According to r²SCAN+rVV10, a surface Si atom (bonded to 3 Si, and to C of the adsorbate; 0.4 Å below the adsorbate-free surface's top heavy atom) beside intact adsorbed CF3COOH on bare Si(100), with buckled dimers (p(2×2)) (coverage 0.85 per nm²) (remark: at best metastable, as a reacted form is lower) has a shortest bond length Si-Si of 2.32 Å, a longest bond length Si-Si of 2.34 Å and a bond length Si-C (to the adsorbate) of 1.99 Å.